OH-terminated α-cristobalite SiO₂(101), 4.9 single SiOH/nm², reaction O-Si(nPr)(OMe)2* + H → O-Si(OMe)2* + C3H8 (ligand's removal by a hydrogen atom; following O-H* + Si(nPr)(OMe)3 → O-Si(nPr)(OMe)2* + MeOH; the grafted Si is bonded to one O of the surface), cell cross-section 1.63 nm² parallel to the surface by r2SCAN+rVV10 => ZPE correction to the activation barrier, relative to the adsorbed state 0.07 eV, change in the transition-state energy on including ZPE, versus separated reactants 0.08 eV, change in zero-point energy on adsorption, before reaction 0.01 eV, zero-point vibrational energy (ZPVE) correction to the reaction energy between separated reactants and separated products 0.22 eV
clean Si(001)-(2×1) apart from the reaction site, reaction SiHCl* → Si* + HCl(g) (elimination from an adsorbed fragment; the group's Cl leaves with one of its own H atoms) bridging neighbouring atoms of two dimers in one row (Si and Si), cell cross-section 2.36 nm² parallel to the surface by r2SCAN+rVV10 (remark: the saddle covers only part of the step) => change in activation barrier due to zero-point energy -0.04 eV
clean Si(001)-2×1, reaction BH3(g) → BH2* + H* (dissociative adsorption; BH2 goes to the Ge atom and H to the Si atom) at neighbouring atoms of two dimers in one row (bare Si and bare Ge), 2.36 nm² cell by r2SCAN+rVV10 (remark: the saddle covers only a later part of the step) => ZPE correction to the activation barrier, relative to the adsorbed state -0.07 eV, change in the transition-state energy on including ZPE, versus separated reactants 0.03 eV